Task: estimate the PBEsol on HSE06 geometries result for the La-F pair (La$_{\mathrm{Hf}}$–F$_{\mathrm{O}}$) in ordered Hf$_{0.5}$Zr$_{0.5}$O$_2$ (Pc) (polar orthorhombic phase, Hf and Zr in alternate (001) planes, charge -1, spin 1/2, on the O site with 1 Hf and 2 Zr at a mean 2.11 Å, about C1 symmetry, nucleus: Hf with 7 O at 2.05 to 2.23 Å, 3.38 Å from the atom with the most spin).
Answer: spin density integrated over the atom's Voronoi cell 0.022 electrons

Task: estimate the r²SCAN on HSE06 geometries result for Sc replacing Si in 4H-SiC (4H polytype, charge 0, spin 1/2, on the quasi-cubic site of Si, about Cs symmetry, nucleus: Sc with 4 C at 2.10 to 2.16 Å, part of the defect, 2.16 Å from the atom with the most spin).
Answer: spin density integrated over the atom's Voronoi cell 0.104 electrons

Q: What does PBEsol on HSE06 geometries give for N on O's site next to Y on Hf's site in monoclinic HfO2 (P21/c) (charge +3, spin 1/2, on the O site with 3 Hf at a mean 2.08 Å, about C1 symmetry, nucleus: Y with 6 O at 2.11 to 2.30 Å and 1 N at 2.95 Å, part of the defect, 2.95 Å from the atom with the most spin)?
A: The spin density integrated over the atom's Voronoi cell is 0.000 electrons.

Task: estimate the DD-PBE0 on HSE06 geometries result for the Hf-Cl pair (Hf$_{\mathrm{Zr}}$–Cl$_{\mathrm{O}}$) in m-ZrO$_2$ (charge 0, spin 1/2, on the O site with 3 Zr at a mean 2.09 Å, about C1 symmetry, nucleus: Cl with 1 Hf at 2.42 Å, 2 Zr at 2.44 to 2.59 Å and 3 O at 2.65 to 2.70 Å, part of the defect, 2.44 Å from the atom with the most spin).
Answer: spin density integrated over the atom's Voronoi cell 0.014 electrons

Q: What does PBEsol on HSE06 geometries give for the Te-Au pair (Te$_{\mathrm{Si}}$–Au$_{\mathrm{Si}}$) in Si (charge 0, spin 1/2, about Cs symmetry, nucleus: Si with 4 Si at 2.36 to 2.37 Å, 5.9 Å from the atom with the most spin, mean of 2 alike)?
A: The spin density integrated over the atom's Voronoi cell is 0.033 electrons.